| formula | space group | system | functional | remark | work function [eV] | observed |
|---|---|---|---|---|---|---|
| Ti3Ir2NiInAl2(010) | Amm2, orthorhombic | film thickness 12.5 Å | DFT (r2SCAN) | - | 4.33 | - |
| MoNiSi(001) | Pnma, orthorhombic | film thickness 10.4 Å | r²SCAN+SOC | - | 4.47 | - |
| Sc3Zr2N4(10-11) | R-3m, rhombohedral | film thickness 5.5 Å | HISS | - | 3.57 | - |
| Zr4Zn2S(100) | C2/m, monoclinic | film thickness 8.9 Å | DFT (r2SCAN) | - | 3.64 | - |
| Ti6Ta2Mo(11-20) | P-3, trigonal | film thickness 3.9 Å | DFT (r2SCAN) | - | 4.01 | - |
| Ti2GaC | R-3m | (11-20) surface, 7.6 Å film | hybrid DFT (HSE06) | - | 3.14 | - |
| Ag2Al(100) | P4/nmm, tetragonal | film thickness 4.3 Å | MS-PBEl | - | 4.19 | - |
| SrPtZn(11-20) | P-6m2, hexagonal | film thickness 6.5 Å | r²SCAN+rVV10 | - | 3.36 | - |
| TaTi2Si3(100) | P2/m, monoclinic | film thickness 5.6 Å | DFT (r2SCAN) | - | 3.50 | - |
| SrOs2O6(10-11) | P-31m, trigonal | film thickness 10.2 Å | r²SCAN+D3(BJ) | - | 4.53 | - |
| Nb4VIr5(110) | P4/mmm, tetragonal | film thickness 4.0 Å | DFT (PBEsol) | - | 4.48 | - |
| 2H-gold(11-20) | - | film thickness 5.7 Å | DFT (r2SCAN) | - | 5.09 | Au (phase not stated): work function = 5.1 eV (typical value, very clean surface) |
| Ti5CN4(001) | I4/mmm, tetragonal | film thickness 10.6 Å | HSE12s | - | 2.49 | - |
| ScPd5Zn4(110) | P4/mmm, tetragonal | film thickness 9.0 Å | HISS | - | 4.37 | - |
| Sc3Ru2NiSn3 | P-62m | (10-10) surface, 6.4 Å film | DFT (r2SCAN) | - | 3.82 | - |
| SrIr2In2(100) | I4/mmm, tetragonal | film thickness 4.5 Å | DFT (r2SCAN) | - | 3.74 | - |
| SrNi2In2 | - | (001) film, about 10 Å thick (on the ordered crystal's own axes), with Al for the outermost In | hybrid DFT (HSE06) | - | 3.99 | - |
| CrB-type tantalum monoboride(100) | - | film thickness 6.5 Å | DFT (PBEsol) | - | 4.35 | TaB (Cmcm): work function = 2.9 eV |
| AuSn | Pnma | (001) surface, 5.6 Å film | DFT (PBEsol) | - | 4.43 | - |
| NiAgZn4(100) | C2/m, monoclinic | film thickness 12.9 Å | DFT (PBEsol) | - | 3.84 | - |
| In2Ga3As2Sb3(100) | Imm2, orthorhombic | film thickness 6.5 Å | rev-vdW-DF2 | doubtful | 4.54 | - |
| HfMnIr2(110) | Fm-3m, cubic | film thickness 4.4 Å | r²SCAN+rVV10 | - | 4.34 | - |
| Mo2N3(010) | Cm, monoclinic | film thickness 4.3 Å | optB88-vdW | - | 4.12 | - |
| Ag4SnSe5 | - | (001) film, about 8 Å thick, with lead in place of the outermost tin | SOGGA | - | 4.63 | - |
| Ru2NiCuAl4(100) | I4mm, tetragonal | film thickness 4.0 Å | DFT (r2SCAN) | - | 4.81 | - |
| Rh2Ni3(10-11) | R-3m, rhombohedral | film thickness 6.7 Å | DFT (PBEsol) | - | 4.87 | - |
| Nb7Ir6(10-11) | R-3m, rhombohedral | film thickness 8.9 Å | DFT (PBEsol) | - | 4.51 | - |
| CdSn2As2(11-20) | R-3m, rhombohedral | film thickness 4.0 Å | optB88-vdW | - | 4.44 | - |
| ZrMo4 | I4/m | (100) surface, 14.3 Å film | r²SCAN+rVV10 | - | 4.37 | - |
| CrB-type YGe | Cmcm | (100) surface, 8.5 Å film | PBEsol+D3(BJ) | - | 3.81 | - |
| Mg4Rh2SnGe(11-20) | P-6m2, hexagonal | film thickness 11.0 Å | AM05 | - | 3.84 | - |
| BaGeAs | P-6m2 | (11-20) surface, 9.2 Å film | DFT (r2SCAN) | - | 3.13 | - |